Computed values

Task: estimate the B2GP-PLYP-D3(BJ)//ωB97X-D3(BJ) result for the gas-phase dissociation Fe(CO)3(SMe2) → Fe(CO)2(SMe2) + CO (remark: not checked against measurements; a ground state's spin is unsure; spin-contaminated; an electronic state is unsure).
Answer: 0 K bond dissociation energy 2.04 eV